First-principles data

black orthorhombic cesium lead iodide, (001) in-plane biaxial strain of +1%, no out-of-plane cell relaxation by r2SCAN → E_strain 0.835 meV/atom, mean in-plane stress (negative in compression) 0.275 GPa
stannite copper cadmium tin sulfide in I-42m, uniaxially strained by +1.2% along [001] by HSE06 → volume 21.6 A^3/atom
LiSeO3F in C2/m by SevenNet-l3i5+D3(BJ) (machine-learned potential) → volume 13.9 A^3/atom
BSeF in P3m1 by r²SCAN+D3(BJ) (remark: doubtful) → effective mass of electrons 0.39 mₑ
SrSnF6 in Fm-3m by HSE12 → theoretical E_g (direct) 8.701 eV
HfZrS2Te2 in P-3m1, +1.5% equibiaxial strain in (0001) by r2SCAN → theoretical bandgap energy 0.00 eV
TiTaNb2Mo4 in R-3m by HSE06 (remark: doubtful: it includes the strain energy of another functional's geometry) → heat of formation -0.10 eV/atom
Te2Se in R3m by rev-vdW-DF2 → volume 30.6 A^3/atom